DFT (PBE) gives tetragonal BaTiO3 (space group P4mm) (+1% uniaxial strain along [001], other dimensions held) a lowest ω_opt(Γ) (< 0 if imaginary) of -123.0 cm⁻¹, a mean high-frequency relative permittivity of 5.829, an orientationally averaged refractive index in the long-wavelength limit of 2.414 and an optical anisotropy Δn (n_e − n_o) of -0.218. Experiment gives unstrained BaTiO3 (P4mm) an electronic permittivity of 5.76 (square of refractive index), a refractive index of 2.365 (at 546 nm) and a size of the birefringence of 0.097 (single crystal, at 450 nm).

DFT (PBEsol) gives CSi3O8 (space group #12) a lowest ω_opt(Γ) (< 0 if imaginary) of -417.8 cm⁻¹, a mean high-frequency relative permittivity of 4.258 and an orientationally averaged refractive index in the long-wavelength limit of 2.063.

PET-MAD-S 1.6 (machine-learned potential) predicts that TiAg2Cs2Se4 (space group #132) has a lowest ω_opt(Γ) (< 0 if imaginary) of 27.05 cm⁻¹.

r2SCAN meta-GGA predicts that cubic perovskite SnPbO3 has a lowest ω_opt(Γ) (< 0 if imaginary) of -108.4 cm⁻¹, a mean high-frequency relative permittivity of 5.607, an orientationally averaged refractive index in the long-wavelength limit of 2.368 and an optical anisotropy Δn (n_e − n_o) of 0.000.